According to HSE12s, the (100) surface of W2P3 (space group C2/m) (10.4 Å film) (remark: doubtful: it includes the strain energy of another functional's geometry) has a specific surface energy of 1.22 J m-2.
According to HSE12, the (101) surface of RhSn4 (space group P4/nbm) (8.5 Å film) (remark: doubtful: it includes the strain energy of another functional's geometry) has a specific surface energy of 0.70 J m-2.
According to r2SCAN, the (100) face of Rh₂Si (space group Pnma) (5.4 Å film) has a specific surface energy of 2.34 J m-2.
At the HSE06 level, the (11-20) surface of Ba2RhNi2 (space group R-3m) (6.3 Å film) (remark: doubtful: it includes the strain energy of another functional's geometry) shows a specific surface energy of 0.77 J m-2.